Compound  Theory  Remark  Binding energy of the free neutral atom to the sheet (positive if bound) [eV]
intralayer Mo interstitial in freestanding monolayer 2H-MoS2 under 2% biaxial compressive strain  r2SCAN+rVV10  the same atoms are lower as another defect; not checked against measurements  0.96
interstitial Fe inside the layer in free-standing monolayer 2H-WSe2  HSE06  the same atoms are lower as another defect; not checked against measurements  -0.60
zirconium ad-atom on a single freestanding sheet of 2H-phase WS2  HSE06  the same atoms are lower as another defect; not checked against measurements  1.82